crystal & symmetry & system & method & remark & result \\
\hline
rhombohedral Ti$_{3}$NbC$_{2}$N$_{2}$ & R3m & - & GGA-PBEsol & - & electronic DOS in a window of about ±0.2 eV centered on the Fermi energy 0.357 states/eV per atom \\
tetragonal Ti$_{2}$Ir$_{3}$Ni$_{2}$Al$_{3}$ & P4mm & - & MN15-L & - & electronic DOS in a window of about ±0.2 eV centered on the Fermi energy 0.634 states/eV per atom \\
tetragonal YCu$_{4}$Al$_{2}$ & I4/mmm & - & AM05 & - & electronic DOS in a window of about ±0.2 eV centered on the Fermi energy 0.378 states/eV per atom \\
orthorhombic NbV$_{3}$Mo$_{2}$Si$_{2}$ & Pmm2 & ε = +1.5% along [010], all other strain components zero & HISS & - & electronic DOS in a window of about ±0.2 eV centered on the Fermi energy 0.301 states/eV per atom; strain energy 4.547 meV atom⁻¹; uniaxial tensile stress (negative in compression) 6.879 GPa \\
tetragonal Fe$_{3}$Ni$_{5}$ & P4/mmm & external pressure of 3 GPa & mBEEF & - & electronic DOS in a window of about ±0.2 eV centered on the Fermi energy 0.590 states/eV per atom; spin polarization P close to the Fermi level -55.19 %; maximum spin magnetic moment on a single atom 2.893 μB \\
orthorhombic Ag$_{5}$Al$_{4}$ & Immm & (010) plane strained biaxially by +2.4% & WC & - & electronic DOS in a window of about ±0.2 eV centered on the Fermi energy 0.352 states/eV per atom \\
orthorhombic Sc$_{2}$AlSb & Cmcm & in the Sc$_{2}$SnSb lattice & r²SCAN & - & electronic DOS in a window of about ±0.2 eV centered on the Fermi energy 0.499 states/eV per atom; modulus of rigidity (Hill average) 34.27 GPa; Young's modulus (Voigt–Reuss–Hill average) 85.46 GPa; VRH Poisson's ratio 0.247; polycrystalline longitudinal sound velocity 5.039 km s⁻¹; transverse sound velocity v$_{t}$ of the polycrystalline aggregate 2.921 km s⁻¹ \\
Ti3Mo5 & Im-3m & - & TM & - & electronic DOS in a window of about ±0.2 eV centered on the Fermi energy 1.338 states/eV per atom \\
NbSeTe & - & sheet, in the MoSeTe lattice & LDA & - & electronic DOS in a window of about ±0.2 eV centered on the Fermi energy 1.238 states/eV per atom \\
tetragonal Ag$_{7}$Al & I4/mmm & - & vdW-DF & - & electronic DOS in a window of about ±0.2 eV centered on the Fermi energy 0.278 states/eV per atom \\
orthorhombic Cr$_{3}$C$_{2}$ (chrome carbide) & Cmcm & uniaxial strain ∥ [010]: -1.2% & HLE17 & - & electronic DOS in a window of about ±0.2 eV centered on the Fermi energy 0.875 states/eV per atom \\
beta1-Cu$_{3}$Al & Fm$\bar{3}$m & ε = +1% along [111], all other strain components zero & LDA & - & electronic DOS in a window of about ±0.2 eV centered on the Fermi energy 0.259 states/eV per atom; average electron speed at the Fermi level 11.96 10⁵ m/s; strain energy 1.035 meV atom⁻¹; uniaxial tensile stress (negative in compression) 3.182 GPa \\
tetragonal WNi$_{5}$Al$_{4}$ & P4/mmm & in the WIr$_{5}$Al$_{4}$ lattice & HSE & - & electronic DOS in a window of about ±0.2 eV centered on the Fermi energy 0.457 states/eV per atom \\
tetragonal MoRh$_{3}$Al$_{2}$ & P4/mmm & uniaxial strain ∥ [001]: -0.75% & r2SCAN-L & doubtful: the average over energy may be far from the value at the Fermi level itself, and can even change the other way & electronic DOS in a window of about ±0.2 eV centered on the Fermi energy 0.375 states/eV per atom \\
orthorhombic Ba$_{4}$Ni & Fdd2 & (001) plane strained biaxially by +1% & GAM & - & electronic DOS in a window of about ±0.2 eV centered on the Fermi energy 0.944 states/eV per atom; strain energy 0.503 meV atom⁻¹; average of the two in-plane principal stresses (tension taken as positive) 0.240 GPa \\
tetragonal Pt$_{3}$PdFe$_{4}$ & P4mm & - & GGA-PBEsol & - & electronic DOS in a window of about ±0.2 eV centered on the Fermi energy 0.768 states/eV per atom; spin polarization P close to the Fermi level -45.79 %; maximum spin magnetic moment on a single atom 2.874 μB; magnetocrystalline anisotropy energy E$_{MCA}$ (positive favors an easy axis) 0.981 meV atom⁻¹; magnetocrystalline anisotropy energy density (positive for an easy axis) 11.77 MJ/m³; local orbital moment on the most magnetic species 0.065 μB \\
orthorhombic SrAuGe$_{2}$ & Cmcm & (001) plane strained biaxially by +2% & r2SCAN+rVV10 & - & electronic DOS in a window of about ±0.2 eV centered on the Fermi energy 0.325 states/eV per atom \\
orthorhombic Sn$_{3}$S & Pmm2 & - & GGA-PBEsol & doubtful: the k-mesh, or the interpolation on it, may be too coarse & electronic DOS in a window of about ±0.2 eV centered on the Fermi energy 0.399 states/eV per atom; average electron speed at the Fermi level 7.009 10⁵ m/s \\
cubic Ca$_{6}$AlSnO$_{2}$ & Fm$\bar{3}$m & - & GGA-PBEsol & - & electronic DOS in a window of about ±0.2 eV centered on the Fermi energy 0.625 states/eV per atom \\
cubic HgSnBi$_{2}$ & Fm$\bar{3}$m & external pressure of 1.5 GPa & rev-vdW-DF2 & doubtful & electronic DOS in a window of about ±0.2 eV centered on the Fermi energy 0.639 states/eV per atom; average electron speed at the Fermi level 8.490 10⁵ m/s \\
orthorhombic Nb$_{3}$C$_{4}$ & Immm & in the Nb$_{3}$B$_{4}$ lattice & GGA-PBEsol & - & electronic DOS in a window of about ±0.2 eV centered on the Fermi energy 0.409 states/eV per atom; modulus of rigidity (Hill average) 117.1 GPa; Young's modulus (Voigt–Reuss–Hill average) 307.4 GPa; VRH Poisson's ratio 0.313; polycrystalline longitudinal sound velocity 7.552 km s⁻¹; transverse sound velocity v$_{t}$ of the polycrystalline aggregate 3.943 km s⁻¹ \\
hexagonal Cu$_{7}$Ag & P$\bar{6}$m2 & (10$\bar{1}$0) plane strained biaxially by +1.5% & r²SCAN & - & electronic DOS in a window of about ±0.2 eV centered on the Fermi energy 0.326 states/eV per atom; strain energy 2.900 meV atom⁻¹; average of the two in-plane principal stresses (tension taken as positive) 2.501 GPa \\
cubic ScPtCuZn & F$\bar{4}$3m & - & LDA & - & electronic DOS in a window of about ±0.2 eV centered on the Fermi energy 0.493 states/eV per atom; average electron speed at the Fermi level 6.368 10⁵ m/s \\
tetragonal YPd$_{5}$Al$_{2}$ & I4/mmm & external pressure of 20 GPa & WC & - & electronic DOS in a window of about ±0.2 eV centered on the Fermi energy 0.235 states/eV per atom \\
cubic AlCo$_{3}$ & Pm$\bar{3}$m & (001) plane strained biaxially by -1.5% & HLE17 & - & electronic DOS in a window of about ±0.2 eV centered on the Fermi energy 0.607 states/eV per atom; average electron speed at the Fermi level 3.074 10⁵ m/s; spin polarization P close to the Fermi level -45.81 %; maximum spin magnetic moment on a single atom 1.465 μB \\
monoclinic Ta$_{2}$WMo$_{6}$ & C2/m & uniaxial strain ∥ [001]: +2% & GAM & - & electronic DOS in a window of about ±0.2 eV centered on the Fermi energy 0.459 states/eV per atom \\
tetragonal CaCdZnSi$_{2}$ & I$\bar{4}$m2 & - & r²SCAN & - & electronic DOS in a window of about ±0.2 eV centered on the Fermi energy 0.232 states/eV per atom \\
RhCo2Pt2Al5 & P4/mmm & - & r²SCAN & - & electronic DOS in a window of about ±0.2 eV centered on the Fermi energy 0.370 states/eV per atom; spin polarization P close to the Fermi level 9.18 %; maximum spin magnetic moment on a single atom 0.845 μB \\
orthorhombic TiVGe$_{2}$ & Pmm2 & - & LDA & - & electronic DOS in a window of about ±0.2 eV centered on the Fermi energy 0.624 states/eV per atom; average electron speed at the Fermi level 4.034 10⁵ m/s \\
CaPd3B & Pm-3m & - & LDA (VWN) & - & electronic DOS in a window of about ±0.2 eV centered on the Fermi energy 0.717 states/eV per atom \\
orthorhombic Sn$_{2}$LaPt & Cmcm & - & HSE & - & electronic DOS in a window of about ±0.2 eV centered on the Fermi energy 0.148 states/eV per atom \\
tetragonal MnFe$_{2}$Pt$_{2}$Ni$_{5}$ & P4mm & - & revTPSS & - & electronic DOS in a window of about ±0.2 eV centered on the Fermi energy 1.127 states/eV per atom; spin polarization P close to the Fermi level -48.64 %; maximum spin magnetic moment on a single atom 3.371 μB \\